First-principles data

Formula & Symmetry & System & Method & Remark & Result \\
\hline
unimolecular decomposition of AgCl(N₂)(g) to Ag(N₂)(g) and Cl(g) & - & - & CCSD(T)//ωB97X-D3(BJ) & not checked against measurements; a ligand is only loosely held, with no true bond & BDE(0 K) 3.67 eV \\
an O vacancy near the interface of GeO2 on Ge(001) & - & 2.5 Å into the amorphous GeO2 from interface 2, at a site bonded to 2 Ge & hybrid DFT (HSE06) & one site in one model; this method missed its lab check & isotropic Ge-73 hyperfine coupling constant of the atom with the largest spin density, charge state +1 -639.2 MHz \\
SrMgPt & Pnma & r2SCAN structure, axes b < a < c & hybrid DFT (HSE06) & - & areal ballistic conductance for transport normal to the (001) plane 0.305 ×10¹⁵ S/m²; areal ballistic conductance for transport normal to the (100) plane 0.300 ×10¹⁵ S/m²; areal ballistic conductance for transport normal to the (010) plane 0.351 ×10¹⁵ S/m²; areal ballistic conductance for transport normal to the (110) plane 0.369 ×10¹⁵ S/m²; areal ballistic conductance for transport normal to the (101) plane 0.299 ×10¹⁵ S/m²; areal ballistic conductance for transport normal to the (011) plane 0.354 ×10¹⁵ S/m² \\
SiH₂Cl₂ on p(2×2)-O/Ru(0001), 0.25 ML O in hcp hollows & - & coverage 0.99 per nm², intact & r2SCAN+rVV10 & at best metastable, as a reacted form is lower in r2SCAN+rVV10 & Q_Bader(adsorbate), net 0.04 e; adsorbate-induced work function change -0.36 eV \\
AbA BcB AbA CaC AcA polytype of 5-layer WSe₂ & - & sites lettered from the bottom, anions in capitals & HSE06 on r2SCAN+rVV10 geometries & not checked against measurements & energy of the conduction band bottom at 0.53 of the Γ-to-K line with the top-side vacuum level set to zero -3.572 eV; fraction of the CBM probability density in layer 1 from the bottom 3 %; fraction of the CBM probability density in layer 2 from the bottom 9 %; fraction of the CBM probability density in layer 3 from the bottom 24 %; fraction of the CBM probability density in layer 4 from the bottom 41 %; fraction of the CBM probability density in layer 5 from the bottom 22 % \\
interstitial chlorine in amorphous InGaZnO₄ & - & at a site where it rests at charge -1 as a chloride ion, with Cl bonded to Ga at 2.59 Å, Zn at 2.60 Å, In at 2.65 Å, In at 2.86 Å, Fermi level at the conduction band minimum, against ½Cl2 & DD-PBE0 & a learned potential made the glass; not checked against measurements; one site in one model & E^f (q = -1) 0.01 eV \\
the reactant complex of the gas-phase ligand exchange RhCl(PF3)2 + Zn(C2H5)2 → Rh(C2H5)(PF3)2 + Zn(C2H5)Cl & - & singlet & ωB97X-D3(BJ) & - & ΔS with respect to the free reactants at 298 K and 1 bar -198.4 J/(mol K); bond length d_Rh–C of the additional bond between the two reacting species 2.45 Å; Rh–C Mayer BO (additional inter-reactant bond) 0.25; length of the shorter additional bond between the reactants (Rh-H) 2.05 Å; Mayer bond order of the shorter additional Rh-H bond between the two reactants 0.16; rhodium–hydrogen interatomic distance (longer additional reactant–reactant bond) 2.06 Å \\
gas-phase DEA reaction Sn(GeH₃)Cl₃ + e⁻ → Sn(GeH₃)Cl₂ + Cl⁻ & - & - & ωB97M-V//ωB97X-D3(BJ) & not checked against measurements & thermochemical onset at 0 K 0.10 eV \\
the gas-phase dissociative electron attachment e⁻ + MnOF2 → MnOF⁻ + F & - & - & r2SCAN-D4//ωB97X-D3(BJ) & not checked against measurements; the double hybrid and the other functionals disagree & thermochemical onset at 0 K 2.45 eV \\
a-Si₃N₄ with an areal density of 4.3 per nm² for NH₂ and 4.3 per nm² for NH & - & reaction N-H* + Ru(tmm)(CO)3 → N-Ru(CO)3(tmm·H)* (Ru(tmm)(CO)3 = tricarbonyl(trimethylenemethane)ruthenium) at a full inhibitor layer of dichlorodimethylsilane (bound by SiMe2Cl2 + H* → SiC2H6Cl* + HCl; 2.6 per nm²), 1.16 nm² cell & optB88-vdW//r2SCAN+rVV10 & not checked against measurements; from a constrained structure, not a true saddle; its edge-sharing tetrahedra may be unusually reactive; one patch of a glass that a learned potential made; the slab has a lower form & apparent barrier (transition state vs. separated reactants) 1.93 eV; activation energy from the adsorbed state 2.66 eV; inhibitor-induced shift in transition-state energy (inhibited minus uninhibited surface, each at its best site) 1.80 eV \\
amorphous multicomponent oxide with In, Ga and Zn cations in a mole ratio of 5:1:3 & - & Zn atom (bonded to 4 O; 3.70 Å from the defect) at an O vacancy (charge +2; the missing O was bonded to 4 In; nearest metals In at 2.1 Å, In at 2.4 Å, In at 2.5 Å, In at 2.6 Å and Zn at 3.7 Å) & DFT (r2SCAN) & such values missed their lab check; a learned potential made the glass & ⁶⁷Zn quadrupolar coupling constant C_Q 20.2 MHz; EFG asymmetry parameter η 0.58 \\
monoclinic HfO₂ & - & Y_Hf-Si_Hf associate, charge -1, C1 symmetry & HSE06 at r2SCAN's lattice & the structure may be metastable in r2SCAN & average distance between the defect Si atom and 3 neighboring O atoms 1.641 Å \\
α-Ge & - & Zn_Ge defect & DFT (r2SCAN) & - & QTAIM charge of the Zn atom with the defect in the -1 charge state 0.22 e; QTAIM charge of the Zn atom with the defect in the -2 charge state 0.21 e \\
amorphous In-Ga-Zn oxide (In:Ga:Zn = 2:1:1) & - & O atom (bonded to 4 In; 2.95 Å from the defect) at interstitial H (charge +1; as a hydroxyl; nearest metals In at 2.7 Å, In at 2.7 Å, In at 2.8 Å, In at 3.2 Å and Ga at 3.4 Å) & DFT (r2SCAN) & not checked against measurements; a learned potential made the glass; without the cell's charged background, about 0.2 eV higher per unit of positive charge; with the core hole its sign may differ & initial-state O 1s core-level binding energy shift relative to the O average in the defect-free film 0.34 eV; initial-state ΔBE(O 1s) vs. the same atom without the defect 0.19 eV \\
HF adsorbed on hydroxylated wurtzite ZnO(0001) with 5.6 bridging OH per nm² & - & coverage 0.92 per nm², intact & r2SCAN+rVV10 & the slab has an unscreened polarization field; at best metastable, as a reacted form is lower in r2SCAN+rVV10 & Q_Bader(adsorbate), net -0.09 e; vacuum level shift ΔE_vac due to adsorption 0.42 eV \\
cubic Sc2O3 & Ia-3 & vacancy of Sc next to interstitial H, charge -2, on the Sc site with 6 O at 2.08 to 2.16 Å, atom: Sc with 6 O at 1.99 to 2.22 Å, 3.2 Å from the defect & PBEsol ΔSCF on r2SCAN geometries & such values missed their lab check, which had only other elements & Sc 2p binding energy shift with respect to the corresponding site in the pristine bulk -0.80 eV; Sc 2p core-level binding energy shift relative to the average over Sc sites in the perfect crystal -0.74 eV \\
3C-SiC & F4̄3m, no. 216 & Coᵢ defect & DD-RSH-CAM & a lower state may be missing; this method missed its lab check & lowest charge state that is stable 0.00 e \\
amorphous In-Ga oxide (In:Ga = 1:1) & - & Ga atom (bonded to 4 O; 2.78 Å from the defect) at interstitial H (charge +1; as a hydroxyl; nearest metals In at 2.6 Å, In at 2.7 Å, Ga at 2.8 Å, In at 2.8 Å and Ga at 2.9 Å) & LAK on r2SCAN geometries & such values missed their lab check; a learned potential made the glass & ⁷¹Ga C_Q -13.4 MHz \\
Si0.5Ge0.5(100)-(2×1), with one H on each dimer atom & - & reaction Si-H* + SiMe3(NMe2) → Si-SiMe3* + HNMe2 (SiMe3(NMe2) = (dimethylamino)trimethylsilane), 1.22 nm² cell, gas at 10 Pa & transition-state theory on rev-vdW-DF2//r2SCAN+rVV10 & this method missed its lab check on sticking probabilities; one random arrangement of the alloy; with estimated vibrations & lg(r_net / s⁻¹) per site, competing pathways excluded, T = 150 °C -12.6; lg(r_net / s⁻¹) per site, competing pathways excluded, T = 250 °C -10.5; lg(r_net / s⁻¹) per site, competing pathways excluded, T = 350 °C -9.1; lg(r_net / s⁻¹) per site, competing pathways excluded, T = 450 °C -8.1 \\
amorphous Al2SiO5 & - & one H2O molecule, at one cell's lowest site, centred 2.22 Å from the nearest atom of the undisturbed glass, closest contact H to O 1.71 Å, at rest & r2SCAN+rVV10 & a learned potential made the glass; for the intact gas, which may also react with the glass & total Bader charge of the molecule -0.05 e; largest bond distance within the molecule 1.003 Å; largest shift in position of a host atom 0.25 Å; deformation energy of the glass 0.87 eV \\
gas-phase ligand-exchange reaction SiH₃N(CH₃)₂ + Al(CH₃)₂Cl → SiH₂ClN(CH₃)₂ + AlH(CH₃)₂ & - & - & PBE0-D3(BJ)//ωB97X-D3(BJ) & not checked against measurements; the saddle lies below the separated products & enthalpic barrier at 298 K from infinitely separated reactants along the singlet reaction path 28.8 kJ mol⁻¹ \\
zinc-blende GaP & F4̄3m, no. 216 & Hᵢ-O_P associate, in its lowest form at each charge & DFT (r2SCAN) & not checked against measurements & relaxation volume ΔV_rel of the 0 charge state -7.4 Å³; dE_f/dε for biaxial strain in the (001) plane, tension positive, q = 0 46 meV/%; dE_f/dε for uniaxial stress ∥ [110] (ε > 0 in tension, q = 0, min. over orientations) -43 meV/%; dE_f/dε for uniaxial stress ∥ [110] (ε > 0 in tension, q = 0, max. over orientations) 88 meV/% \\
*SiCl₂I₂ → *SiClI₂ + *Cl on the Ni/Si-terminated NiSi(111) facet & - & - & harmonic transition-state theory on RPBE//rev-vdW-DF2 & a lower path, on which other bonds change too, may exist; only an estimate, as no saddle converged & log10 of the backward rate constant in site⁻¹ s⁻¹ at 300 °C and unit coverages -6.5; log10 of the reactive sticking probability at 300 °C -14.1 \\
dissociative (e,2e) ionization of gas-phase Zr(NH₂)₂ to NH₂⁺ and neutral Zr(NH₂) & - & - & PBE0-D3(BJ)//ωB97X-D3(BJ) & not checked against measurements; a ground state's spin is unsure & thermochemical onset at 0 K 15.42 eV \\
ligand-exchange intermediate for AlH(CH₃)₂(g) + Al(C₂H₅)₃(g) → AlH(C₂H₅)(CH₃)(g) + Al(C₂H₅)₂(CH₃)(g) & - & singlet, with both the old and the new bonds & PW6B95-D3(BJ)//ωB97X-D3(BJ) & not checked against measurements & H − H(separated reactants) at 298 K -96.5 kJ mol⁻¹ \\
wurtzite-structure GaN containing 12.5 at.% lithium and 12.5 at.% niobium relative to total cations & - & stress-free, one quasi-random Ga36Li6Nb6N48 cell, single domain & DFT (r2SCAN) & the same calculation in r2SCAN+rVV10 missed its lab check; the gap is narrow, which makes responses unsure & piezoelectric charge coefficient (d31) -1.1 pm/V; piezoelectric charge coefficient (d15) -2.1 pm/V \\
sapphire (Al₂O₃) & - & Hᵢ defect, charge 0, spin 1/2, about S6 symmetry, nucleus: Al with 6 O at 1.85 to 1.97 Å, 5.51 Å from the atom with the most spin, mean of 6 alike & PBEsol on HSE06 geometries & this charge is never the stable one & ²⁷Al nuclear quadrupole coupling constant (NQCC) 1.88 MHz; Voronoi spin population of the atom 0.000 electrons \\
a Si dangling bond (backed by two N and one O) near the interface of Si4O5N2 on Si(001) & - & 1.9 Å into the amorphous Si4O5N2 from interface 1, total charge 0, reaction: Si• + NH3 → Si-NH2 + H & HISS & one path at one site in one model; the bonds that change differ from those named; the released atom ends up bonded, not free; not checked against measurements & reverse reaction barrier 1.52 eV \\
fluorite AuAl2(110) with one adsorbed H atom per cell & - & 153 Å² surface cell & LAK + Boltzmann transport & the same calculation in r2SCAN missed its lab check on pure metals; the bare face reconstructs in this cell & fraction of drift momentum lost in surface scattering, 1 - p (0 if specular) 0.387; one surface's contribution to (ρ − ρ0)d in a thick film, averaged over all current directions 6.88 μΩ cm nm; resistivity size-effect coefficient per surface, Δρ × t, thick-film limit, transport along [11̄0] 5.27 μΩ cm nm; resistivity size-effect coefficient per surface, Δρ × t, thick-film limit, transport along [001] 8.49 μΩ cm nm; diffuse scattering cross-section per defect, σ_diff 16.3 Å²; Δ(ρt) relative to the clean surface, per defect per nm² 2.90 μΩ cm nm \\
methylated amorphous SiO₂ with 2.8 × 10¹⁴ Si-CH₃/cm² and 1.4 × 10¹⁴ OH/cm² (SiOCH model) & - & reaction O-H* + RuCpEt(CO)2 → O-RuEt(CO)2* + CpH (RuCpEt(CO)2 = dicarbonyl(cyclopentadienyl)(ethyl)ruthenium), 1.45 nm² cell, gas at 10 Pa & transition-state theory on HSE06-D3(BJ)//r2SCAN+rVV10 & r2SCAN+rVV10 missed its lab check on sticking probabilities; one patch of a glass that a learned potential made; the slab may have a lower form & lg(r_net / s⁻¹) per site, competing pathways excluded, T = 150 °C -10.1; lg(r_net / s⁻¹) per site, competing pathways excluded, T = 250 °C -7.6; lg(r_net / s⁻¹) per site, competing pathways excluded, T = 350 °C -6.0; lg(r_net / s⁻¹) per site, competing pathways excluded, T = 450 °C -5.1 \\
amorphous multicomponent oxide with In, Ga and Zn cations in a mole ratio of 3:1:1 & - & O atom (bonded to 3 In; 2.73 Å from the defect) at an O vacancy holding one H (charge -1; as H on metal; the missing O was bonded to 2 In and 2 Zn; nearest metals Ga at 1.6 Å, In at 1.6 Å, Zn at 2.1 Å, Ga at 3.2 Å and Zn at 3.4 Å) & DFT (r2SCAN) & not checked against measurements; a learned potential made the glass; it may ionize in a larger cell; metals trap two of the electrons, and in HSE06 such forms are almost never as stable as charge +1; without the cell's charged background, about 0.2 eV higher per unit of positive charge; with the core hole its sign may differ & initial-state O 1s core-level binding energy shift relative to the O average in the defect-free film -0.52 eV; initial-state ΔBE(O 1s) vs. the same atom without the defect -0.10 eV \\
Mo & Im3̄m, no. 229 & vacancy-assisted Fe migration, on Mo's site, paired with a vacancy of Mo & DFT (r2SCAN) & this method missed its lab check on differences between solutes & Ea for diffusion, equilibrium cv 4.35 eV; extrinsic diffusion activation energy (fixed vacancy concentration) 1.24 eV \\